{"compound": "Fe6Co5Ni", "space_group": "Pmmm", "system": "+1.6% uniaxial strain along [010]", "method": "LDA", "mean density of states in a window of roughly ±0.4 eV centred on EF [states/eV per atom]": 1.045, "degree of spin polarisation around EF [%]": -63.91, "largest on-site spin moment [μ_B]": 2.686}
{"compound": "half-Heusler CoTiSb", "space_group": "No. 216", "method": "PBEsol", "lowest Γ-point phonon frequency excluding acoustic modes (imaginary reported as negative) [cm^-1]": 238.3, "mean clamped-ion dielectric constant": 19.84, "direction-averaged n(0)": 4.454, "optical birefringence (extraordinary minus ordinary)": 0.000}
{"compound": "Hf4WC5", "space_group": "R-3m", "system": "+2.4% uniaxial strain along [0001]", "method": "PBE", "V/N [Å³ per atom]": 12.0}
{"compound": "Rh3AgB4", "space_group": "Pmm2", "system": "+0.5% uniaxial strain along [001]", "method": "PBE", "mean density of states in a window of roughly ±0.2 eV centred on EF [states/eV per atom]": 0.616}